{"formula": "Ba₃Cu₃Si₂", "sg": "No. 166", "case": "neutral point defect V_Si, 32-atom simulation cell", "xc": "HSE", "electronic density of states near the Fermi level (within about 0.4 eV) [states/eV per atom]": 0.439}
{"formula": "Au₇CuAl₂", "sg": "No. 139", "case": "(100) surface plane, film thickness 6.2 Å", "xc": "HSE", "remark": "doubtful", "electronic density of states near the Fermi level (within about 0.2 eV) [states/eV per atom]": 0.299}
{"formula": "ordered Hg₀.₂Zn₀.₈S₀.₆Te₀.₄", "sg": "No. 160", "case": "(11-20) surface plane, film thickness 6.1 Å", "xc": "HSE", "remark": "doubtful: it includes the strain energy of another functional's geometry", "γ_surf [J/m2]": 0.24}
{"formula": "NbTi2SnS8", "sg": "C2", "xc": "v2-sregTM", "electronic density of states near the Fermi level (within about 0.4 eV) [states/eV per atom]": 0.342}
{"formula": "potassium trichloride", "sg": "No. 2", "case": "(001) surface plane, film thickness 15.2 Å", "xc": "mTASK", "E_vac − E_VBM [eV]": 7.51}
{"formula": "Ti₄Nb₂Mo", "sg": "No. 2", "case": "(001) surface plane, film thickness 12.1 Å", "xc": "HSE", "remark": "doubtful: it includes the strain energy of another functional's geometry", "γ_surf [J/m2]": 2.31}
{"formula": "Sc₄SbTeSeS", "sg": "No. 10", "xc": "PET-MAD-S 1.6 (machine-learned potential)", "K_0 [GPa]": 74}
{"formula": "ordered Ga₀.₅Al₀.₅Bi", "sg": "No. 122", "case": "(110) surface plane, film thickness 6.7 Å", "xc": "r²SCAN", "E_vac − E_VBM [eV]": 4.43}